DFT results

- Sc4P3Se [Cmmm]: DFT-r2SCAN phonon energy ħω below which 50% of the resistivity ρ(77 K) arises 22 meV
- Cu3VSeS3 [R3m], calculated at 600 K: DFT-r2SCAN median mean free path of heat carriers 56 nm, median group velocity v_g of the heat carriers 2.2 km/s, κ-weighted median phonon relaxation time 21 ps
- Ca2Ta2O7 [Fd-3m], electrons: r2SCAN with spin–orbit coupling maximum S²σ/τ at 300 K 12 ×10¹⁰ W/(m K² s), maximum S²σ/τ at 600 K 22 ×10¹⁰ W/(m K² s), maximum S²σ/τ at 900 K 25 ×10¹⁰ W/(m K² s)
- SrGa2P2 [R-3m]: DFT-r2SCAN vibrational Helmholtz free energy at 50 K 36 meV/atom, vibrational Helmholtz free energy at 100 K 33 meV/atom, vibrational Helmholtz free energy at 200 K 16 meV/atom, vibrational Helmholtz free energy at 298 K -10 meV/atom, vibrational Helmholtz free energy at 600 K -135 meV/atom, vibrational Helmholtz free energy at 1000 K -358 meV/atom
- CaFe2O4-type BaDy2O4: DFT-r2SCAN E_form -3.61 eV atom⁻¹
- BaBAsO5 [P3_121], n-type carriers: HSE06 with spin–orbit coupling Seebeck coefficient at 900 K and a carrier concentration of 1e+18 cm⁻³ -553 μV/K, Seebeck coefficient at 900 K and a carrier concentration of 1e+19 cm⁻³ -356 μV/K, Seebeck coefficient at 900 K and a carrier concentration of 1e+20 cm⁻³ -172 μV/K
- Hf2Ni2InSb [I-42d]: DFT-r2SCAN (remark: signs depend on the cell's orientation) piezoelectric strain constant d14 0.9 pC/N, piezoelectric strain constant d36 0.7 pC/N
- MgZrIrIn [F-43m]: DFT-r2SCAN frequency of the most intense IR-active phonon 128 1/cm, intensity of the strongest IR band 1065 km/mol, total integrated IR intensity 1430 km/mol, ω_LO,max 300 1/cm